At the harmonic transition-state theory on optB88-vdW//rev-vdW-DF2 level, Mo(PF3)3* → Mo(PF3)2* + PF3* on Mo(110) (remark: the same calculation in rev-vdW-DF2 missed its lab check on barriers; the saddle is mainly another motion than the bond's breaking) shows a log10(kf/s⁻¹) at 200 °C of 9.6, a log10(kf/s⁻¹) at 300 °C of 10.2, a log10(kf/s⁻¹) at 400 °C of 10.6 and a log10 of the site-normalized backward rate constant in s⁻¹ at unit coverages, 300 °C of 2.0.
At the LAK on r²SCAN geometries level, an O atom (bonded to 1 In, 2 Ga and 1 Zn at 1.88 to 2.23 Å) in InGaZnO4 in a low-density amorphous state at 4.75 g/cm³ (sample 4, generated by quenching, no defect introduced) (remark: such values missed their lab check; a learned potential made the glass) shows a ¹⁷O quadrupole coupling constant (C_Q) of 3.71 MHz.
According to DFT-HSE06, Se-site C in free-standing InSe single layer (remark: a lower state was found; such values missed their lab check) has a (2+/+) charge transition level above the VBM of -0.02 eV, a (2+/+) charge transition level below the CBM of 2.29 eV and a vacuum-referenced (+2/+1) charge transition level of -6.46 eV.
According to r²SCAN+rVV10, the etch step (*CH2)SiF2(CH3) + HF(g) → *CH3 + SiF3(CH3)(g) (HF breaking the last Si-C back bond) on α-cristobalite SiO2(101) surface with 4.9 single silanols/nm² (cell area 1.63 nm²) has an interatomic distance between the newly bonded C and H atoms in the product of 1.09 angstrom.
According to one-shot HSE06 on r²SCAN+rVV10 orbitals and geometries, an unsupported 6-cation-layer ZrO2 (001) slab cleaved from the tetragonal P42/nmc phase (4 adsorbed H2O per face per 26 Å² surface unit cell, indices based on a 3.6 × 3.6 × 5.2 Å unit cell) (remark: not checked against measurements; it may have no barrier to the lower form; some molecules are loosely bound and turn easily; sensitive to the arrangement of H; only metastable) has a change in ionization potential relative to the bare film (from the bulk VBM, averaged over both surfaces) of -0.59 eV.
According to DFT (LDA), cubic zinc-blende AlN with 16.7% of the cations substituted by Sc (σ = 0, single SQS configuration, Al40Sc8N48) (remark: not checked against measurements) has an energy referenced to the wurtzite polymorph of 72.6 meV per formula unit.
According to rev-vdW-DF2 on r²SCAN+rVV10 geometries, the reaction Si-CH3 + H2O → Si-OH + CH4 of one molecule with one Si-CH3 bond in carbon-doped oxide (SiCOH) with two CH3 for every three Si (amorphous Si27C18O45H54 model) (one typical bond, r = 1.83 Å, θ(Si–C–X) = 108°/111°/113°, nearest neighbors of attacked Si: 3 O and 1 C, of leaving C: 3 H and 1 Si) (remark: the same calculation in r2SCAN+rVV10 missed its lab check on reaction energies; the glass is a bond-switching model) has an energy of reaction (referenced to the free gas and pristine glass, with the byproduct desorbed to the gas phase, negative when favorable) of -1.20 eV.
According to r²SCAN+rVV10, the reaction Al-N + H2O → Al-OH + H-N of one molecule with one Al-N bond in amorphous Al3O3N (at one 1.82 Å bond picked as typical, with the attacked Al bonded to 2 O and 2 N, and the leaving N to 4 Al at angles of 106°, 115° and 127° to the bond, at the transition state) (remark: a learned potential made the glass; other bonds change too; the attacked bond doesn't fully break) has an imaginary normal-mode frequency with the remainder of the glass matrix immobilized of 885 cm^-1, a distance of the departing nitrogen atom from the attacked aluminum atom of 1.86 angstrom, a separation between the Al under attack and the incoming molecule's O of 2.47 angstrom, an O(molecule)–H(transferred) distance of 1.17 angstrom and a leaving N–transferred H separation of 1.33 angstrom.
According to harmonic transition-state theory on RPBE//rev-vdW-DF2, the reaction AlH3(N(CH3)3)* → AlH2(N(CH3)3)* + H* on Ir(111) precovered with 11.6 F per nm² (supercell area of 1.03 nm²) (remark: it may split as it lands; the saddle has no imaginary mode on a rigid slab; may be too fast, as any rise to the separated fragments isn't counted) has a log10(kf/s⁻¹) at 200 °C of 10.7, a log10(kf/s⁻¹) at 300 °C of 10.9 and a log10(kf/s⁻¹) at 400 °C of 11.1.
At the r²SCAN+rVV10 level, the reaction AlMe3 → C3H8Al* + H* (by C-H scission; AlMe3 = trimethylaluminium) at a full inhibitor layer of butanethiol (bound by BuSH → C4H9S* + ½ H2; 5.7 per nm²) on bare Ru(0001) surface (surface cell area 1.57 nm²) (remark: other bonds change too; the inhibitors move aside, over an unknown barrier) shows a Bader charge on the reacting C atom in the transition state of -0.32 e and a Bader charge on the reacting H atom in the transition state of -0.16 e.
According to r²SCAN+rVV10, SiH2Cl2 adsorbed on bare Si(100), with buckled dimers (p(2×2)) (coverage 0.85 per nm², intact) (remark: at best metastable, as a reacted form is lower in r2SCAN+rVV10) has a sum of the net atomic Bader charges over the adsorbate of 0.00 e and an adsorption-induced vacuum level shift of -0.31 eV.
According to DFT-r2SCAN, an Mo atom inserted into amorphous SiO2 (q = +2, EF = Eg/2 above the VBM, average of the lowest-energy sites of all cells) (remark: not checked against measurements; a learned potential made the glass) has a solution energy relative to bulk Mo of 5.08 eV and a solution energy relative to a free Mo atom of -0.54 eV.